Computed values

ZrHfRu2 (P4/mmm) / DFT-r2SCAN / density of states within about 0.2 eV of the Fermi energy: 0.201 states/eV per atom / ⟨vF⟩: 5.878 10⁵ m/s / direction-averaged ωp: 4.258 eV / free-carrier plasma energy in the ab plane: 4.273 eV / free-carrier plasma energy in the c direction: 4.227 eV / direction-averaged ρλ: 21.21 10⁻¹⁶ Ω m²
MgCdZn3O5 (Imm2) / DFT (LDA) / cell volume per atom: 12.2 A^3/atom
Ba2CaSbBr2Cl (P4/mmm) / rev-vdW-DF2 / Debye temperature from elastic wave velocities: 198.4 K
AsCuGeTe (R3m) / HSE12s / cell volume per atom: 24.6 A^3/atom